{"compound": "ruthenium monoaluminide (RuAl)", "space_group": "Pm3̄m", "system": "Ti_Al + H_i defect complex, CsCl prototype, 108 atoms in the defect-free supercell", "method": "DFT (r2SCAN)", "Ti-H distance (in the most stable configuration found) [Å]": 1.90}